Calculated properties

## SnTi₄Sb₃ (P6₃/mmc, no. 194)
r2SCAN results
shear modulus: 48 GPa
Young's modulus: 123 GPa

## Hf₄Ta₂TlB₈Bi (C2/c, no. 15)
r2SCAN results
density: 12.15 g/cm³
energy above competing phases: 77 meV/atom
cohesive energy: 6.73 eV/atom
states at Fermi level: 0.17 per eV per atom

## ZnAl31As31Po (Cm)
r2SCANh results
net moment: 0.00 μB per atom

## γ-In2Se3 (P61)
HSE06+D3 results
net moment: 0.00 μB per atom